First-principles data

- Cs3K2NaP3H3 (space group R3): r2SCANh (remark: doubtful: it includes the strain energy of another functional's geometry) ΔH_mix relative to CsNaPH (P3m1) and CsKPH (P3m1) -0.837 meV/atom